| crystal | space group | case | method | remark | substitution energy [eV] |
|---|---|---|---|---|---|
| V$_{11}$Ru | C2/m, No. 12 | tungsten substitutional on vanadium (site 1 of 5), 1 out of 22 | r2SCAN | - | 0.0 |
| Ca4Cu3Al | Pmm2 | Ag substituting for Cu (site 1 of 3), 1 in 12 | rev-vdW-DF2 | doubtful: it includes the strain energy of another functional's geometry | -0.3 |
| Bi$_{3}$Sb$_{3}$S$_{4}$Te$_{5}$ | P1, No. 1 | lead substitutional on bismuth (next to 3 S and 3 Te), 1 out of 6 | rVV10 | - | 0.1 |
| Hf$_{2}$ZrIr$_{9}$ | P4/mmm, No. 123 | sodium substitutional on hafnium, 1 out of 4 | vdW-DF-C09 | doubtful: it includes the strain energy of another functional's geometry | 5.6 |
| rocksaline MgMoN$_{2}$ | - | sodium substitutional on molybdenum, 1 out of 8 | BEEF-vdW | - | 5.9 |
| RbSe | P31m | Cs substituting for Rb (site 1 of 2), 1 in 18 | PET-MAD-S 1.6 (machine-learned potential) | - | 0.0 |
| Hf$_{2}$Ti$_{6}$C$_{5}$ | Cm, No. 8 | tantalum substitutional on hafnium (4-fold site), 1 out of 4 | PBEsol | - | -0.1 |
| In$_{7}$GaP$_{4}$As$_{4}$ | Pmm2, No. 25 | sulfur substitutional on arsenic (next to 4 In), 1 out of 8 | AM05 | doubtful: it includes the strain energy of another functional's geometry | -0.3 |
| Cu2ZnSnS4 | I-4 | Na substituting for Cu (site 2 of 2), 1 in 8 | HSE06 | - | -0.9 |
| Sn5TeSe5 | P-1 | As substituting for Se (site 1 of 3), 1 in 15 | r2SCAN+D3(BJ)-ATM | - | 1.2 |
| Pd$_{2}$InGa | P4/mmm, No. 123 | silicon substitutional on indium, 1 out of 8 | PET-OMat-S (machine-learned potential) | - | 0.7 |
| pyrochlore calcium pyroantimonate | - | bismuth substitutional on antimony, 1 out of 8 | PBEsol | - | 2.4 |
| YIrSn | Pnma, No. 62 | platinum substitutional on iridium, 1 out of 8 | TM | doubtful: it includes the strain energy of another functional's geometry | -0.7 |
| Al$_{4}$Zr$_{2}$C$_{5}$ | R$\bar{3}$m, No. 166 | bismuth substitutional on zirconium, 1 out of 6 | optB86b-vdW | doubtful: it includes the strain energy of another functional's geometry | 6.9 |
| ZrTa$_{3}$Ir$_{4}$Si$_{4}$ | Pm, No. 6 | molybdenum substitutional on tantalum (next to 6 Ir, 5 Si and 4 Ta), 1 out of 6 | HSE06 | doubtful: it includes the strain energy of another functional's geometry | 1.0 |
| Au3Cd5 | C2/c | Sn substituting for Cd (6-fold site), 1 in 20 | PBEsol | doubtful | 0.6 |